Task: estimate the HSE result for Ir substituting for Nb (6-fold site) in Nb3Si2 in P4/mbm (8.33% Ir) (remark: doubtful: the average over energy may be far from the value at the Fermi level itself, and can even change the other way).
Answer: D(E) averaged from about 0.4 eV below to about 0.4 eV above EF 0.425 states/eV per atom

Task: estimate the r²SCAN result for orthorhombic ordered Ge0.4Si0.6C in Imm2.
Answer: D(E) averaged from about 0.2 eV below to about 0.2 eV above EF 0.129 states/eV per atom

Task: estimate the HSE06+D3(BJ) result for a sheet of Ti3VTe8 in R-3m (1 layer) (remark: doubtful).
Answer: WF 5.18 eV

Q: What does PBEsol+DMFT give for trigonal chromium titanium molybdenum nitride CrTi2MoN4(11-20) surface in P3m1 (4.2 Å thin film)?
A: The highest long-lived on-site d-electron moment in the paramagnetic (PM) phase is 0.552 μB, the maximum short-time (τ = 0) d-shell moment is 1.984 μB and the quasiparticle mass enhancement is 1.362.

Task: estimate the BLYP result for Sb substituting for P in SrRhPF in P4/nmm (1 in 8) (remark: doubtful: it includes the strain energy of another functional's geometry).
Answer: ΔE_sub 1.02 eV

Q: What does r²SCAN give for LaY3Si4 in Cm?
A: The average nearest-neighbor distance around La (CN = 6) is 3.098 angstrom.

Q: What does SevenNet-l3i5 (machine-learned potential) give for the point defect Ag_Hf^× in orthorhombic silver indium hafnium sulfide AgInHfS4 in Imma (relative to the pure elements, supercell of 56 atoms)?
A: The defect formation enthalpy ΔHf is 5.54 eV.

Task: estimate the PET-OMat-S (machine-learned potential) result for the point defect Nb_Zr (next to 12 Zr) in tetragonal MgZr3 intermetallic in P4/mmm (sublattice concentration 1/27).
Answer: ΔE_sub 0.37 eV